According to r2SCAN, diamond-structure Si (Fd-3m) in which C replaces 1.56% of the atoms (N_C = 7.7×10²⁰ cm⁻³) (periodic array of neutral dopants, at the undoped r2SCAN lattice, no spin-orbit coupling) (remark: not checked against measurements) has an electron–dopant coupling strength (RMS matrix element × cell volume, Δk = 0.58 Å⁻¹, 0.04 eV from the CB edge) of 25 eV Å³.
At the r2SCAN level, P63mc 4H-SiC with 2.78% P occupancy of the C sublattice (1.3×10²¹ cm⁻³) (periodic array of neutral dopants, site beside 4 Si (hexagonal), at the undoped r2SCAN lattice, site symmetry 3m, no spin-orbit coupling) (remark: not checked against measurements; another form is close in energy, and other methods may prefer it) shows an electron–dopant coupling strength (RMS matrix element × cell volume, Δk = 0.79 Å⁻¹, 0.40 eV from the CB edge) of 43 eV Å³.
At the HSE06 on r2SCAN geometries level, diamond-structure Ge (Fd-3m) in which Bi replaces 0.781% of the atoms (N_Bi = 3.4×10²⁰ cm⁻³) (periodic array of neutral dopants, at the undoped r2SCAN lattice, no spin-orbit coupling, conduction band edge taken at L) (remark: not checked against measurements) shows an electron–dopant coupling strength (RMS matrix element × cell volume, Δk = 0.96 Å⁻¹, 0.02 eV from the CB edge) of 42 eV Å³.
According to TASK on r2SCAN geometries, R3m InGaZnO4 with Mg substituted for 6.25% of the Zn atoms (7.7×10²⁰ cm⁻³) (crystal with Ga and Zn in separate layers, periodic array of neutral dopants, at the undoped r2SCAN lattice, no spin-orbit coupling) (remark: not checked against measurements) has an electron–dopant coupling strength (RMS matrix element × cell volume, Δk = 0.60 Å⁻¹, 1.09 eV from the CB edge) of 23 eV Å³.
At the TASK on r2SCAN geometries level, InAs (F-43m) with B on 3.12% of the In sites (5.6×10²⁰ cm⁻³) (periodic array of neutral dopants, at the undoped r2SCAN+rVV10 lattice, no spin-orbit coupling) (remark: not checked against measurements) shows an electron–dopant coupling strength (RMS matrix element × cell volume, Δk = 0.90 Å⁻¹, 1.27 eV from the CB edge) of 260 eV Å³.
According to TASK on r2SCAN geometries, InGaZnO4 (R3m) with Ge on 6.25% of the Ga sites (7.7×10²⁰ cm⁻³) (crystal with Ga and Zn in separate layers, periodic array of neutral dopants, at the undoped r2SCAN lattice, no spin-orbit coupling) (remark: not checked against measurements) has an electron–dopant coupling strength (RMS matrix element × cell volume, Δk = 0.60 Å⁻¹, 1.09 eV from the CB edge) of 85 eV Å³.
According to r2SCAN, InAs (F-43m) with Bi replacing 1.56% of the As atoms (2.8×10²⁰ cm⁻³) (periodic array of neutral dopants, at the undoped r2SCAN+rVV10 lattice, no spin-orbit coupling) (remark: not checked against measurements) has an electron–dopant coupling strength (RMS matrix element × cell volume, Δk = 0.45 Å⁻¹, 1.25 eV from the CB edge) of 50 eV Å³.
At the HSE06 on r2SCAN geometries level, R3m InGaZnO4 with 25% of the Zn atoms replaced by Si (3.1×10²¹ cm⁻³) (crystal with Ga and Zn in separate layers, periodic array of neutral dopants, at the undoped r2SCAN lattice, no spin-orbit coupling) (remark: not checked against measurements) shows an electron–dopant coupling strength (RMS matrix element × cell volume, Δk = 1.12 Å⁻¹, 2.69 eV from the CB edge) of 19 eV Å³.
According to r2SCAN, H-doped In2O3 (Ia-3, 9.5×10²⁰ cm⁻³, 2.08% of O sites substituted) (periodic array of neutral dopants, at the undoped r2SCAN lattice, no spin-orbit coupling) (remark: not checked against measurements) has an electron–dopant coupling strength (RMS matrix element × cell volume, Δk = 0.62 Å⁻¹, 1.21 eV from the CB edge) of 170 eV Å³.
According to LAK on r2SCAN geometries, 4H-SiC (P63mc) with Ge on 6.25% of the Si sites (3.0×10²¹ cm⁻³) (periodic array of neutral dopants, site beside 4 C (hexagonal), at the undoped r2SCAN lattice, site symmetry 3m, no spin-orbit coupling) (remark: not checked against measurements; another form is close in energy, and other methods may prefer it) has an electron–dopant coupling strength (RMS matrix element × cell volume, Δk = 1.18 Å⁻¹, 0.00 eV from the CB edge) of 11 eV Å³.
According to TASK on r2SCAN geometries, InAs (F-43m) with Si replacing 1.56% of the In atoms (2.8×10²⁰ cm⁻³) (periodic array of neutral dopants, at the undoped r2SCAN+rVV10 lattice, no spin-orbit coupling) (remark: not checked against measurements) has an electron–dopant coupling strength (RMS matrix element × cell volume, Δk = 0.45 Å⁻¹, 1.25 eV from the CB edge) of 200 eV Å³.
At the r2SCAN level, Zr-doped In2O3 (Ia-3, 9.5×10²⁰ cm⁻³, 3.12% of In sites substituted) (periodic array of neutral dopants, site beside 6 O, at the undoped r2SCAN lattice, site symmetry 2, no spin-orbit coupling) (remark: not checked against measurements; another form is close in energy, and other methods may prefer it) shows an electron–dopant coupling strength (RMS matrix element × cell volume, Δk = 0.62 Å⁻¹, 1.21 eV from the CB edge) of 40 eV Å³.
At the HSE06 on r2SCAN geometries level, SiGe (F-43m) with Sn on 1.56% of the Si sites (3.7×10²⁰ cm⁻³) (ordered alloy, periodic array of neutral dopants, at the undoped r2SCAN lattice, no spin-orbit coupling) (remark: not checked against measurements) shows an electron–dopant coupling strength (RMS matrix element × cell volume, Δk = 0.57 Å⁻¹, 0.04 eV from the CB edge) of 18 eV Å³.
At the LAK on r2SCAN geometries level, Sn-doped GaN (P63mc, 1.39% of Ga sites substituted, 6.1×10²⁰ cm⁻³) (periodic array of neutral dopants, at the undoped r2SCAN lattice, no spin-orbit coupling) (remark: not checked against measurements) shows an electron–dopant coupling strength (RMS matrix element × cell volume, Δk = 0.40 Å⁻¹, 0.65 eV from the CB edge) of 180 eV Å³.
At the r2SCAN level, GaN (space group P63mc) doped with 1.2×10²¹ cm⁻³ S (2.78% of the N sublattice) (periodic array of neutral dopants, at the undoped r2SCAN lattice, no spin-orbit coupling) (remark: not checked against measurements) shows an electron–dopant coupling strength (RMS matrix element × cell volume, Δk = 0.61 Å⁻¹, 1.21 eV from the CB edge) of 36 eV Å³.
According to r2SCAN, heavily C-doped Si3Ge (P-4m2) with 6.25% substitution on the Ge sublattice (7.5×10²⁰ cm⁻³) (ordered alloy, periodic array of neutral dopants, at the undoped r2SCAN lattice, no spin-orbit coupling) (remark: not checked against measurements) has an electron–dopant coupling strength (RMS matrix element × cell volume, Δk = 0.57 Å⁻¹, 0.21 eV from the CB edge) of 12 eV Å³.
At the r2SCAN level, SnO2 (P42/mnm) with H on 2.08% of the O sites (1.1×10²¹ cm⁻³) (periodic array of neutral dopants, at the undoped r2SCAN lattice, no spin-orbit coupling) (remark: not checked against measurements) shows an electron–dopant coupling strength (RMS matrix element × cell volume, Δk = 0.65 Å⁻¹, 1.50 eV from the CB edge) of 200 eV Å³.
At the HSE06 on r2SCAN geometries level, SnO2 (P42/mnm) heavily doped with Si to 1.7×10²¹ cm⁻³ (6.25% substitution of Sn) (periodic array of neutral dopants, at the undoped r2SCAN lattice, no spin-orbit coupling) (remark: not checked against measurements) shows an electron–dopant coupling strength (RMS matrix element × cell volume, Δk = 0.82 Å⁻¹, 1.90 eV from the CB edge) of 43 eV Å³.
According to LAK on r2SCAN geometries, β-Ga2O3 (C2/m) with Cl on 1.11% of the O sites (6.3×10²⁰ cm⁻³) (periodic array of neutral dopants, site beside 3 Ga (1 of them tetrahedral), at the undoped r2SCAN lattice, no spin-orbit coupling) (remark: not checked against measurements) has an electron–dopant coupling strength (RMS matrix element × cell volume, Δk = 0.56 Å⁻¹, 0.92 eV from the CB edge) of 31 eV Å³.
According to LAK on r2SCAN geometries, R3m InGaZnO4 with 11.1% of the Ga atoms replaced by Sn (1.4×10²¹ cm⁻³) (crystal with Ga and Zn in separate layers, periodic array of neutral dopants, at the undoped r2SCAN lattice, no spin-orbit coupling) (remark: not checked against measurements) has an electron–dopant coupling strength (RMS matrix element × cell volume, Δk = 0.73 Å⁻¹, 1.51 eV from the CB edge) of 110 eV Å³.
According to LAK on r2SCAN geometries, diamond-structure Si (Fd-3m) in which Ge replaces 0.781% of the atoms (N_Ge = 3.9×10²⁰ cm⁻³) (periodic array of neutral dopants, at the undoped r2SCAN lattice, no spin-orbit coupling) (remark: not checked against measurements) has an electron–dopant coupling strength (RMS matrix element × cell volume, Δk = 0.58 Å⁻¹, 0.04 eV from the CB edge) of 12 eV Å³.
According to r2SCAN, the monoclinic β polymorph of Ga2O3 (C2/m) with Ga-site W doping (site fraction 8.33%, dopant density 3.2×10²¹/cm³) (periodic array of neutral dopants, site beside 6 O, at the undoped r2SCAN lattice, site symmetry m, no spin-orbit coupling) (remark: not checked against measurements; dopant states pin the Fermi level, so the carrier count is an estimate) has an electron–dopant coupling strength (RMS matrix element × cell volume, Δk = 0.87 Å⁻¹, 1.74 eV from the CB edge) of 19 eV Å³.
At the r2SCAN level, heavily Te-doped Si3Ge (P-4m2) with 6.25% substitution on the Ge sublattice (7.5×10²⁰ cm⁻³) (ordered alloy, periodic array of neutral dopants, at the undoped r2SCAN lattice, no spin-orbit coupling) (remark: not checked against measurements) shows an electron–dopant coupling strength (RMS matrix element × cell volume, Δk = 0.57 Å⁻¹, 0.21 eV from the CB edge) of 39 eV Å³.
According to r2SCAN, 4H-SiC (P63mc) with N on 2.08% of the Si sites (1.0×10²¹ cm⁻³) (periodic array of neutral dopants, site beside 4 C (hexagonal), at the undoped r2SCAN lattice, site symmetry 3m, no spin-orbit coupling) (remark: not checked against measurements; another form is close in energy, and other methods may prefer it) has an electron–dopant coupling strength (RMS matrix element × cell volume, Δk = 1.18 Å⁻¹, 0.00 eV from the CB edge) of 35 eV Å³.